Within PET-OMat-S (machine-learned potential), CaMgTa2N4 [No. 119] (-0.75% biaxial strain in the (001) plane) is found to have an energy relative to the unstrained cell of 2.211 meV/atom and a mean in-plane stress, positive in tension of -4.325 GPa. Within DFT-HSE06, a freestanding sheet of VSe2 (remark: doubtful) is found to have a largest spin moment on one atom of 1.394 μB. Within DFT (LDA), AuBiH4 [Cmmm] (at 6 GPa) is found to have a volume of 11.1 Å³ per atom. Within Stillinger-Weber (force field), Cd3HgS2Se2 [No. 25] is found to have a shear modulus (Hill average) of 31.81 GPa and a Young's modulus (Hill average) of 80.61 GPa. NbVO5 [No. 8] (-3.6% biaxial strain in the (001) plane, other dimensions held) was studied in DFT-PBE, where its hole mass (harmonic mean over directions) equals 1.946 m_e. Hf6ReGa2 [No. 189] was studied in PET-OMat-S (machine-learned potential), where its shear modulus (Hill average) equals 39.48 GPa, its Young's modulus (Hill average) equals 106.2 GPa, its elastic constant C11 equals 159.1 GPa, its elastic constant C12 equals 91.41 GPa, its elastic constant C13 equals 100.7 GPa and its elastic constant C33 equals 128.2 GPa. SbFeSe3 [No. 161] was studied in DFT-r2SCAN, where its largest spin moment on one atom equals 3.328 μB. 1T-NiTe2 [No. 164] (+0.75% biaxial strain in the (10-10) plane) was studied in PBE+D3(BJ) (remark: without LO-TO splitting), where its top optical phonon equals 221 cm⁻¹.